Task: estimate the r2SCAN+rVV10 shifted to the HSE06 gap result for PdCuBr6 [C2/m].
Answer: refractive index n at 38° from [100] (λ = 589 nm) 2.84, index of refraction for b-polarized light (589 nm) 3.39 and refractive index at 50° from [001] at a wavelength of 589 nm 4.98

Q: What does r2SCAN+rVV10 give for SrRaSe2 [R-3m]?
A: The ΔE(VB1–VB2) is 0.00 eV.

Q: What does r2SCAN meta-GGA give for ScPd2Si [Pnma]?
A: The density of states at the Fermi level is 0.41 per eV per atom.

Task: estimate the r2SCAN meta-GGA result for Cu3Ca2Ge [P63/mmc].
Answer: density of states at the Fermi level 0.44 per eV per atom

Q: What does r2SCAN meta-GGA give for KNaB2H8 [R-3m]?
A: The average atomic basin volume of potassium from Bader analysis is 20.3 Å³, the average atomic basin volume of sodium from Bader analysis is 9.5 Å³, the average atomic basin volume of boron from Bader analysis is 3.9 Å³ and the average atomic basin volume of hydrogen from Bader analysis is 10.7 Å³.

Task: estimate the r2SCAN+SOC result for GaInTl2I4 [P2/m].
Answer: spin-splitting energy ΔE (VB) 0.00 meV, spin-splitting coefficient αVB 0.00 eV Å, SOC-induced conduction-band spin splitting 0.00 meV and conduction-band spin-splitting constant α 0.00 eV Å

Q: What does r2SCAN meta-GGA give for La2CSe [R-3m]?
A: The modulus of rigidity is 46.5 GPa, the modulus of elasticity in tension is 118 GPa, the Poisson's ratio (μ) is 0.26, the D_calc is 6.15 g/cm³, the inverse volume compressibility is 83.3 GPa and the universal anisotropy index A^U is 0.36.

Q: What does r2SCAN meta-GGA give for Au5GeBi [P4/mmm]?
A: The optical absorption per unit volume of a small spherical particle in water between 400 and 700 nm is 14 μm²/μm³ and the optical absorption per unit volume of a small spherical particle in water between 700 and 1350 nm is 3.7 μm²/μm³.

Task: estimate the r2SCAN meta-GGA result for LT-TiTbGe.
Answer: average atomic basin volume of terbium from Bader analysis 19.4 Å³, average atomic basin volume of titanium from Bader analysis 14.4 Å³ and average atomic basin volume of germanium from Bader analysis 29.7 Å³

Task: estimate the r2SCAN meta-GGA result for CoMgKH6 [P312].
Answer: in-plane electron effective mass m*ab 1.8 m0 and electron mass parallel to the c-axis 1.0 m0

Q: What does r2SCAN meta-GGA give for OsHoB4 [Pbam]?
A: The density of states at the Fermi level is 0.13 per eV per atom.

Q: What does r2SCAN meta-GGA give for BiIn2Ni8 [P4/mmm]?
A: The density of states at the Fermi level is 0.63 per eV per atom.